DFT results

* monoclinic Sc4Zr8N15 (C2/m): r²SCAN theoretical density 5.27 g/cm3, E_hull (compound itself excluded from the hull) 76 meV atom⁻¹, cohesive energy Ec 6.77 eV/atom, D(EF) 0.27 per eV per atom
* rhombohedral Sc2CSe(10-14) surface (R-3m): r²SCAN (remark: on (10−14), with the saddle 0.32 eV below the gas) r2SCAN NH3(g) dissociative chemisorption barrier 0.00 eV
* tetragonal CuSbAs2(101) surface (I-42d): r2SCAN+rVV10 surface energy σ 0.6 J m⁻²
* orthorhombic RbLiBa2Th4CO3F12 (Cmmm): r2SCAN+rVV10 calculated band gap 3.2 eV
* SrHfO3 (Pnma), (100) surface: r²SCAN surface energy σ 1.4 J m⁻²
* tetragonal CuAl2PN4 (I-4): r²SCAN incompressibility 224 GPa
* monoclinic Cu2TiO3 (C2/m): r2SCAN+U formation enthalpy -1.9 eV/atom
* monoclinic Li2In2TeSe3 (Pm): r2SCAN+rVV10 theoretical density 5.53 g/cm3, E_hull (compound itself excluded from the hull) 69 meV atom⁻¹, cohesive energy Ec 3.27 eV/atom
* tetragonal Rb4CrSe4 (P42/nmc): HSE calculated band gap 1.9 eV
* rhombohedral SiOS3 (R-3): r2SCAN+rVV10 theoretical density 2.14 g/cm3, E_hull (compound itself excluded from the hull) 89 meV atom⁻¹, cohesive energy Ec 4.43 eV/atom
* cubic MgCuAs(311) surface (F-43m): r²SCAN (remark: perhaps lowered by a distortion) surface energy σ 1.0 J m⁻²
* trigonal Pd3Au3Zn2Al4 (P-3m1): r²SCAN theoretical density 10.64 g/cm3, E_hull (compound itself excluded from the hull) 66 meV atom⁻¹, cohesive energy Ec 3.86 eV/atom, D(EF) 0.25 per eV per atom